DFT results

Formula & Space group & observed & Theory & Remark & Formation energy [eV per atom] \\
\hline
NbMo & Cmmm, #65 & - & PET-OMAD-S (machine-learned potential) & - & -0.1 \\
ordered AlAs0.5Sb0.5 & P3m1, #156 & - & SevenNet-0 (machine-learned potential) & - & -0.3 \\
PdNi3Si4 & Pm, #6 & - & PET-OMat-S (machine-learned potential) & - & -0.5 \\
ScInO3 & R-3c, #167 & - & SevenNet-0 (machine-learned potential) & - & -2.5 \\
Nb2O5 & I4/mmm, #139 & Nb2O5 (phase not stated): formation enthalpy = -1900.8 kJ/mol, or -2.8144 eV/atom (298 K) & DFT (PBEsol) & - & -2.6 \\
HfWO4 & Pc & - & BLYP & doubtful: it includes the strain energy of another functional's geometry & -2.8 \\
In3B5N8 & P3m1, #156 & - & r2SCAN+D3(BJ)+SOC & doubtful: it includes the strain energy of another functional's geometry & 0.1 \\
NaH6TeO6F & R3, #146 & - & SevenNet-0 (machine-learned potential) & - & -1.3 \\
CoNi2B3 & Cmcm, #63 & - & r2SCAN meta-GGA & - & -0.3 \\
rock-salt HfN & Fm-3m & formation enthalpy = -373.6 kJ/mol (298.15 K) & DFT (PBE) & - & -1.8 \\
La3Sn & Pm-3m, #221 & - & DFT-LDA & - & -0.5 \\
ordered Sn0.5Si0.5O2 & C2, #5 & - & r2SCAN meta-GGA & doubtful: it includes the strain energy of another functional's geometry & -2.2 \\
Sb2In2Se3Te3 & Pm & - & DFT-LDA & doubtful: it relaxed to a cell whose proportions differ from the given one's by over 8% & -0.2 \\
InAlO3 & Cm, #8 & - & r2SCAN meta-GGA & - & -2.4 \\
ordered SnS0.5Se0.5 & Pmn21, #31 & - & rev-vdW-DF2 & - & -0.5 \\
Zr3Si3N8 & R3, #146 & - & vdW-DF-C09 & doubtful: it includes the strain energy of another functional's geometry & -1.5 \\
Si7Ge3Sn4 & R3m & - & PET-OMAD-S (machine-learned potential) & - & 0.1 \\
wurtzite AlN & P63mc & formation enthalpy = -318 kJ/mol (298.15 K) & PET-OMat-S+D3(BJ) (machine-learned potential) & - & -1.6 \\
SrSnHfTiO6 & F-43m, #216 & - & DFT (PBE) & doubtful: it includes the strain energy of another functional's geometry & -2.8 \\
Y2CoTiO6 & Fm-3m, #225 & - & DFT (PBEsol) & - & -2.7 \\
Ge2Al2Te5 & P-3m1, #164 & - & rev-vdW-DF2 & - & -0.2 \\
Sr2HfSnO6 & P4/m, #83 & - & r2SCAN meta-GGA & doubtful: it includes the strain energy of another functional's geometry & -3.1 \\
Na2PF & P3, #143 & - & AM05 & doubtful: it includes the strain energy of another functional's geometry & -1.2 \\
La2Au4AgAl & R-3m, #166 & - & DFT (PBE) & - & -0.6 \\
HfGeN2 & P4/nmm, #129 & - & DFT (PBE) & - & -0.6 \\
BiVC2 & R3m, #160 & - & MACE-MPA-0+D3(BJ) (machine-learned potential) & - & 0.9 \\
AuAg3In & R3m, #160 & - & SevenNet-l3i5 (machine-learned potential) & - & 0.0 \\
ScGa3O6 & Cm, #8 & - & MACE-MPA-0+D3(BJ) (machine-learned potential) & - & -2.4 \\
PbTiO2S & P4/mmm & - & DFT-LDA & - & -2.1 \\
MoNb2N3 & C2/m, #12 & - & r2SCAN meta-GGA & - & -0.9 \\
Cu2AsBr & P3m1, #156 & - & PET-OMat-S (machine-learned potential) & - & 0.0 \\
TiVSi2 & R-3m, #166 & - & DFT (PBE) & - & -0.2 \\